When Mo(CO)6 adsorbed on a full inhibitor layer of CF3COOH (bound by CF3COOH → C2OF3* + O* + ½ H2; 3.4 per nm²) on bare W(110) (1.48 nm² cell) is calculated with r²SCAN+rVV10, the shortest C–W distance between the molecule and the surface (C in the molecule, W in the surface) is 2.13 Å, the shortest O–W distance between the molecule and the surface (O in the molecule, W in the surface) is 2.06 Å, the h(Mo) of the precursor above the uppermost heavy atom of the unperturbed layer is -0.7 Å and the total Bader charge of the adsorbed molecule is -1.10 e.